With r²SCAN, we obtain for BaSrPt2Ga2 (P-3m1) an unscreened Drude ħω_p of 4.61 eV, an unscreened plasma energy (minimum over polarisation directions) of 2.75 eV, a position of the lowest plasmon resonance of 11.17 eV, a negative of the ratio of the real to the imaginary part of the permittivity at 633 nm of 0.45, a total solar absorptance of an opaque surface of 39 % and a light transmittance τ_v of a 10 nm layer of 40 %. Calculations on Ag5Te2Se2 (C2/m, #12) with r2SCAN+rVV10 yield an unscreened Drude ħω_p of 2.44 eV, an unscreened plasma energy (minimum over polarisation directions) of 1.29 eV, a position of the lowest plasmon resonance of 12.75 eV, a total solar absorptance of an opaque surface of 61 %, a light transmittance τ_v of a 10 nm layer of 41 % and an energy width ΔE of the hyperbolic window of 0.00 eV. Calculations on ZnCu7 (Fm-3m, #225) with r²SCAN yield an unscreened Drude ħω_p of 8.43 eV, a position of the lowest plasmon resonance of 10.35 eV, a negative of the ratio of the real to the imaginary part of the permittivity at 633 nm of 2.0, a total solar absorptance of an opaque surface of 18 %, a light transmittance τ_v of a 10 nm layer of 43 % and a mean imaginary dielectric constant ε₂ due to interband transitions at wavelengths of 800 to 2500 nm of 11. With r2SCAN+rVV10, we obtain for KTi3Bi5 (P6/mmm) an unscreened Drude ħω_p of 3.87 eV, an unscreened plasma energy (minimum over polarisation directions) of 1.09 eV, a position of the lowest plasmon resonance of 13.90 eV, a total solar absorptance of an opaque surface of 52 %, a light transmittance τ_v of a 10 nm layer of 35 % and an energy width ΔE of the hyperbolic window of 0.24 eV. Calculations on Ru2CoV3 (P4/mmm, #123) with r²SCAN yield an unscreened Drude ħω_p of 3.66 eV, an unscreened plasma energy (minimum over polarisation directions) of 2.82 eV, a position of the lowest plasmon resonance of 11.12 eV, a total solar absorptance of an opaque surface of 39 %, a light transmittance τ_v of a 10 nm layer of 8 % and an energy width ΔE of the hyperbolic window of 0.00 eV. Calculations on Ga2Pt4NiSc (P4/mmm, #123) with r²SCAN yield an unscreened Drude ħω_p of 3.82 eV, an unscreened plasma energy (minimum over polarisation directions) of 3.50 eV, a position of the lowest plasmon resonance of 13.87 eV, a negative of the ratio of the real to the imaginary part of the permittivity at 633 nm of 0.03, a total solar absorptance of an opaque surface of 42 % and a light transmittance τ_v of a 10 nm layer of 22 %. With r²SCAN, we obtain for Ta2MoCr (P4/mmm) an unscreened Drude ħω_p of 6.07 eV, an unscreened plasma energy (minimum over polarisation directions) of 4.86 eV, a position of the lowest plasmon resonance of 15.02 eV, a total solar absorptance of an opaque surface of 37 %, a light transmittance τ_v of a 10 nm layer of 21 % and an energy width ΔE of the hyperbolic window of 0.00 eV. With r²SCAN, we obtain for PtCaGe3 (I4mm, #107) an unscreened Drude ħω_p of 4.76 eV, an unscreened plasma energy (minimum over polarisation directions) of 4.31 eV, a position of the lowest plasmon resonance of 15.87 eV, a negative of the ratio of the real to the imaginary part of the permittivity at 633 nm of 0.01, a total solar absorptance of an opaque surface of 42 % and a light transmittance τ_v of a 10 nm layer of 28 %. Calculations on SrLa2Se3 (Immm) with r2SCAN+rVV10 yield an unscreened Drude ħω_p of 4.25 eV, an unscreened plasma energy (minimum over polarisation directions) of 3.48 eV, a position of the lowest plasmon resonance of 11.32 eV, a total solar absorptance of an opaque surface of 55 %, a light transmittance τ_v of a 10 nm layer of 74 % and an energy width ΔE of the hyperbolic window of 0.00 eV. Calculations on AuRhSc2 (P4/mmm, #123) with r²SCAN yield an unscreened Drude ħω_p of 6.06 eV, an unscreened plasma energy (minimum over polarisation directions) of 5.67 eV, a position of the lowest plasmon resonance of 11.43 eV, a negative of the ratio of the real to the imaginary part of the permittivity at 633 nm of 0.55, a total solar absorptance of an opaque surface of 40 % and a light transmittance τ_v of a 10 nm layer of 54 %. Calculations on VRu2Ge (Fm-3m, #225) with r²SCAN yield an unscreened Drude ħω_p of 2.50 eV, a position of the lowest plasmon resonance of 20.49 eV, a total solar absorptance of an opaque surface of 47 %, a light transmittance τ_v of a 10 nm layer of 11 % and a mean imaginary dielectric constant ε₂ due to interband transitions at wavelengths of 800 to 2500 nm of 11. Calculations on CaPd4Zn2In (R-3m) with r²SCAN yield an unscreened Drude ħω_p of 6.16 eV, an unscreened plasma energy (minimum over polarisation directions) of 5.38 eV, a position of the lowest plasmon resonance of 11.17 eV, a negative of the ratio of the real to the imaginary part of the permittivity at 633 nm of 0.73, a total solar absorptance of an opaque surface of 33 % and a light transmittance τ_v of a 10 nm layer of 43 %. Calculations on Zn3CuRh (Cmcm, #63) with r²SCAN yield an unscreened Drude ħω_p of 5.74 eV, an unscreened plasma energy (minimum over polarisation directions) of 5.16 eV, a position of the lowest plasmon resonance of 13.10 eV, a negative of the ratio of the real to the imaginary part of the permittivity at 633 nm of 0.67, a total solar absorptance of an opaque surface of 32 % and a light transmittance τ_v of a 10 nm layer of 36 %. With r²SCAN, we obtain for Al3ZnY (I4mm, #107) an unscreened Drude ħω_p of 3.93 eV, an unscreened plasma energy (minimum over polarisation directions) of 3.84 eV, a position of the lowest plasmon resonance of 14.19 eV, a total solar absorptance of an opaque surface of 38 %, a light transmittance τ_v of a 10 nm layer of 15 % and an energy width ΔE of the hyperbolic window of 0.00 eV. Calculations on Zn23La6Ge (Fm-3m, #225) with r²SCAN yield an unscreened Drude ħω_p of 2.57 eV, a position of the lowest plasmon resonance of 12.37 eV, a negative of the ratio of the real to the imaginary part of the permittivity at 633 nm of 0.18, a total solar absorptance of an opaque surface of 35 %, a light transmittance τ_v of a 10 nm layer of 16 % and a mean imaginary dielectric constant ε₂ due to interband transitions at wavelengths of 800 to 2500 nm of 48. With r²SCAN, we obtain for RuNb2B2 (P4/mnc, #128) an unscreened Drude ħω_p of 3.10 eV, a total solar absorptance of an opaque surface of 42 %, a light transmittance τ_v of a 10 nm layer of 19 % and a mean imaginary dielectric constant ε₂ due to interband transitions at wavelengths of 800 to 2500 nm of 44.